Compound, Symmetry, System, Functional, Remark, Result
tetragonal Sr2CoSbO6, I4/m, -, r2SCAN-L, not the ground state, total magnetic moment per atom 0.40 Bohr magnetons per atom
tetragonal FeNi2Ga, I4/mmm, with the lattice vectors of FePt2Ga, PBEsol, -, orbital moment m_orb of the most strongly magnetic element 0.084 Bohr magnetons
trigonal Ba3MgFe2O9, P-3m1, -, LDA, -, calculated smallest valence-to-conduction band gap at the same k-point 0.703 eV
orthorhombic ordered Zn0.5Mg0.5Se, Pmc21, -, HSE06, -, calculated Eg 2.95 eV
cubic Ba2UMgS6, Fm-3m, -, SevenNet-l3i5 (machine-learned potential), -, heat of formation -1.62 eV/atom
CuAsSe4, C2/m, -, MS-B86bl, -, electronic DOS in a window of about ±0.2 eV centered on the Fermi energy 0.491 states/eV per atom
tetragonal LaNiRuSn2, P4/nmm, -, r2SCAN, -, electronic DOS in a window of about ±0.2 eV centered on the Fermi energy 0.532 states/eV per atom
monoclinic Ca2SiSe4, P21/m, -, MACE-MPA-0+D3(BJ) (machine-learned potential), -, lowest zone-center optical phonon frequency (negative if imaginary) -58.20 cm^-1
cubic V2Pt6B, Fm-3m, -, PBEsol, -, heat of formation -0.30 eV/atom
trigonal WMo2TiSe8, P3m1, uniaxially strained by +2.4% along [11-20], HSE06+D3(BJ), -, electronic DOS in a window of about ±0.4 eV centered on the Fermi energy 0.084 states/eV per atom; strain-induced change in total energy 5.986 meV atom⁻¹; applied uniaxial stress (σ > 0 for tension) 4.068 GPa
NiO, I4/mmm, spins parallel, r2SCAN+rVV10, -, total magnetic moment per atom 1.00 Bohr magnetons per atom
triclinic CuS2C2O6F6, P-1, -, HLE16, -, total magnetic moment per atom 0.06 Bohr magnetons per atom